Computed values

Q: What does DFT (r2SCAN) give for a Ga atom (bonded to 4 O; 3.58 Å from the defect) at interstitial H (charge +1; as a hydroxyl; nearest metals Zn at 2.4 Å, Zn at 2.4 Å, Zn at 2.6 Å, Ga at 2.8 Å and Zn at 2.8 Å) in non-crystalline In–Ga–Zn oxide with [In]:[Ga]:[Zn] = 1:3:6 (remark: such values missed their lab check; a learned potential made the glass; includes a lasting rearrangement of the glass)?
A: The ⁷¹Ga quadrupolar coupling constant C_Q is 27.4 MHz and the asymmetry η_Q of the quadrupole coupling tensor is 0.23.

Task: estimate the HSE06 on r2SCAN geometries result for a Ga atom (bonded to 5 O; 3.39 Å from the defect) at an O vacancy holding one H (charge +1; as H on metal; the missing O was bonded to 1 In and 2 Ga; nearest metals Ga at 2.1 Å, In at 2.5 Å, Ga at 2.6 Å, Ga at 3.2 Å and Ga at 3.4 Å) in non-crystalline In–Ga–Zn oxide with [In]:[Ga]:[Zn] = 1:4:1 (remark: such values missed their lab check; a learned potential made the glass).
Answer: ⁷¹Ga quadrupolar coupling constant C_Q 3.2 MHz

Task: estimate the HSE06 on r2SCAN geometries result for a Ga atom (with a share of the trapped electrons; neighbours O at 1.86, 1.90 and 1.98 Å; nearest metal Ga at 2.48 Å; 3.52 Å from the defect) at interstitial H (charge -1; as a hydroxyl; nearest metals Ga at 2.4 Å, Ga at 2.5 Å, In at 2.6 Å, Ga at 3.0 Å and Ga at 3.1 Å) in amorphous In-Ga oxide (In:Ga = 1:5) (remark: such values missed their lab check; a learned potential made the glass; metals trap two of the electrons, and in HSE06 such forms are almost never as stable as charge +1).
Answer: ⁷¹Ga quadrupolar coupling constant C_Q 25.9 MHz and asymmetry η_Q of the quadrupole coupling tensor 0.77

Task: estimate the DFT (r2SCAN) result for a Ga atom (bonded to 4 O; 3.51 Å from the defect) at an O vacancy holding two H (charge +2; as one H on metal and a hydroxyl; the missing O was bonded to 2 In and 2 Ga; nearest metals Ga at 1.9 Å, Ga at 2.4 Å, In at 2.5 Å, In at 3.0 Å and In at 3.4 Å) in non-crystalline In–Ga–Zn oxide with [In]:[Ga]:[Zn] = 2:3:1 (remark: such values missed their lab check; a learned potential made the glass).
Answer: ⁷¹Ga quadrupolar coupling constant C_Q 13.5 MHz and asymmetry η_Q of the quadrupole coupling tensor 0.80